schiavinatoite (NbBO4) by r2SCAN -> crystallographic density Dx 5.23 g/cm3, energy relative to competing phases -53 meV atom⁻¹, E_coh 6.80 eV atom⁻¹; vs experiment: density = 5.27 g/cm³ (zircon type, X-ray density)
Ge5O25As6 (P-31c, trigonal) by r²SCAN+rVV10 -> crystallographic density Dx 3.92 g/cm3, energy relative to competing phases 56 meV atom⁻¹, E_coh 4.53 eV atom⁻¹